{"compound": "alpha-aluminum(III) oxide", "system": "zirconium interstitial, ground-state configuration along the migration path", "method": "hybrid DFT (HSE06)", "remark": "a rival form or path lies close; not checked against measurements", "lowest principal elastic dipole moment at charge +2 and E_F = E_v (positive sign: defect expands the lattice) [eV]": 36.3, "intermediate principal value of the force dipole tensor (elastic dipole, positive for dilation of the crystal) in the +2 charge state, E_F at the valence band top [eV]": 36.3, "P_max(q = +2, E_F = E_VBM), largest eigenvalue of the elastic dipole tensor (positive = expansion) [eV]": 62.1}